Calculated properties

We ran Boltzmann equation in r2SCAN+U, with V's mass set to 24.3 on Mg3VO4 (magnesium vanadium oxide) (space group Pm-3m) (temperature: 300, mass of: V, mass: 24.3) (remark: without scattering by spins) and found that its b-axis κL at 300 K (r2SCAN+U, phonon BTE, one element's mass altered) is 45.66 W/(m K) and its c-axis lattice thermal conductivity at 300 K from the Boltzmann transport equation in r2SCAN+U with the atomic mass of one element modified is 45.66 W/(m K).

We ran Boltzmann equation in r2SCAN+U, with Ni's mass set to 24.3 on MgNiO2 (magnesium nickel oxide) (space group P4/mmm) (temperature: 300, mass of: Ni, mass: 24.3) (remark: without scattering by spins) and found that its b-axis κL at 300 K (r2SCAN+U, phonon BTE, one element's mass altered) is 73.64 W/(m K) and its c-axis lattice thermal conductivity at 300 K from the Boltzmann transport equation in r2SCAN+U with the atomic mass of one element modified is 67.94 W/(m K).

When VO (vanadium oxide) (space group Pmmn) (temperature: 300, mass of: V, mass: 24.3) is calculated with Boltzmann equation in r2SCAN+U, with V's mass set to 24.3 (remark: without scattering by spins), the b-axis κL at 300 K (r2SCAN+U, phonon BTE, one element's mass altered) is 97.53 W/(m K) and the c-axis lattice thermal conductivity at 300 K from the Boltzmann transport equation in r2SCAN+U with the atomic mass of one element modified is 88.94 W/(m K).

We ran Boltzmann equation in r2SCAN+U, with Ga's mass set to 27 on Fe2Ga2As2O9 (space group Pbam) (temperature: 300, mass of: Ga, mass: 27.0) (remark: without scattering by spins) and found that its b-axis κL at 300 K (r2SCAN+U, phonon BTE, one element's mass altered) is 6.75 W/(m K) and its c-axis lattice thermal conductivity at 300 K from the Boltzmann transport equation in r2SCAN+U with the atomic mass of one element modified is 8.88 W/(m K).

When CuMoO2 (copper molybdenum oxide) (space group R-3m) (temperature: 300, mass of: Cu, mass: 23.0) is calculated with Boltzmann equation in r2SCAN+U, with Cu's mass set to 23 (remark: without scattering by spins), the b-axis κL at 300 K (r2SCAN+U, phonon BTE, one element's mass altered) is 22.01 W/(m K) and the c-axis lattice thermal conductivity at 300 K from the Boltzmann transport equation in r2SCAN+U with the atomic mass of one element modified is 29.32 W/(m K).